At the HSE06 hybrid DFT level, orthorhombic HgCdS2 (Pna21) (ε_biax = -1.5% in the (001) plane) shows a calculated min. direct gap of 1.271 eV, a directional harmonic mean hole mass ⟨1/m_h*⟩⁻¹ of 0.315 m₀, an E_strained − E_unstrained of 3.590 meV atom⁻¹ and a half-trace of the in-plane stress tensor (compression negative) of -1.494 GPa.
According to HSE06 hybrid DFT, rhombohedral PbNiBr6 (R-3) has a calculated min. direct gap of 1.119 eV and a directional harmonic mean hole mass ⟨1/m_h*⟩⁻¹ of 1.184 m₀.
According to DFT (PBEsol), tetragonal Be2GeSiAs4 (I-4) has a calculated min. direct gap of 0.983 eV.
According to HSE06 hybrid DFT, MgZnGeSiAs4 (I-4) (-1.2% uniaxial strain along [110]) has a calculated min. direct gap of 1.794 eV, an E_strained − E_unstrained of 1.026 meV atom⁻¹ and a uniaxial stress σ (positive in tension) of -1.146 GPa.